Calculated properties

ωB97M-V//ωB97X-D3(BJ) run on gas-phase ion-pair formation e⁻ + MgCp(SiMe3) → MgCp⁻ + SiMe3⁺ + e⁻ (remark: not checked against measurements) finished: thermodynamic energy threshold E_thr at 0 K = 7.60 eV
B2GP-PLYP-D3(BJ)//ωB97X-D3(BJ) run on gas-phase dissociative electron attachment e⁻ + CoCp(C2Me2)(CO) → CoCp(C2Me2)⁻ + CO, C2Me2: 2-butyne (remark: not checked against measurements; spin-contaminated) finished: thermodynamic energy threshold E_thr at 0 K = 1.05 eV
PBE0-D3(BJ)//ωB97X-D3(BJ) run on gas-phase ion-pair formation e⁻ + NbF5(OMe2) → NbF5⁻ + Me2O⁺ + e⁻ (remark: not checked against measurements) finished: thermodynamic energy threshold E_thr at 0 K = 8.67 eV
ωB97M-V//ωB97X-D3(BJ) run on gas-phase ion-pair formation e⁻ + LaCl₃(thf) → LaCl₂(thf)⁺ + Cl⁻ + e⁻, thf: tetrahydrofuran (remark: not checked against measurements) finished: thermodynamic energy threshold E_thr at 0 K = 6.92 eV